First-principles data

hexagonal Fe12Nd2P7 in No. 174 by r2SCAN -> unscreened plasma energy of free electrons 0.94 eV, lowest plasmon 19.16 eV, sunlight absorbed by an opaque piece 46 %, daylight through a 10 nm film 25 %, mean interband ε2 from 800 to 2500 nm 39
orthorhombic Ni5YSi3 in No. 62 by r2SCAN -> mean Bader charge (Y) 1.72 e, mean Bader charge (Ni) -0.42 e, mean Bader charge (Si) 0.13 e
tetragonal IrMgSc in No. 107, 193Ir Mössbauer spectroscopy by r2SCAN -> isomer shift against Ir metal (Ir) 0.95 mm/s
Rb3LaV2O8 in P21/m by r2SCAN -> mean electron effective mass 14.00 m_e
rhombohedral La8SiAs3Te4 in No. 166 by r²SCAN+rVV10 -> mean Bader basin volume (La) 23.9 Å³, mean Bader basin volume (Si) 36.8 Å³, mean Bader basin volume (As) 36.1 Å³, mean Bader basin volume (Te) 42.6 Å³
tetragonal InNi4 in No. 87 by r2SCAN -> mean Bader basin volume (Ni) 11.7 Å³, mean Bader basin volume (In) 14.4 Å³
monoclinic BiSn2In3 in No. 11 by HSE06 -> calculated band gap with spin-orbit coupling 0.00 eV
monoclinic Y4CO in No. 10 by r²SCAN+rVV10 -> electrons outside the atoms per formula unit 0.25
monoclinic Sr3B2Se6 in No. 15 by HSE06 -> calculated least direct gap 2.73 eV, calculated band gap with spin-orbit coupling 2.70 eV
Er3Al5O12 in Ia-3d by r2SCAN (remark: 4f levels left out) -> energy above hull 0.0 meV/atom, density 6.48 g/cm³; vs measured: density 6.397 g/cm³ (garnet)
monoclinic CaLi2At4 in No. 12 by r²SCAN+rVV10 shifted to the HSE06 gap -> refractive index at 589 nm (at 7° from c) 2.23, refractive index at 589 nm (along b) 2.23, refractive index at 589 nm (nearly perpendicular to the bc plane) 2.24
tetragonal AlIr5Mg2B2 in No. 127 by r2SCAN -> states at the Fermi level 0.25 per eV per atom